Simulation summary

| Crystal | Case | Method | Shortest bond length O-Hf [Å] | Longest bond length O-Hf [Å] | Bond length O-Al (to the adsorbate) [Å] |
|---|---|---|---|---|---|
| pristine monoclinic HfO₂(1̄11) | surface O atom (bonded to 2 Hf, and to Al of the adsorbate; level with the adsorbate-free surface's top heavy atom) beside intact adsorbed AlEt3, coverage 0.76 per nm² | r²SCAN+rVV10 | 2.02 | 2.11 | 1.78 |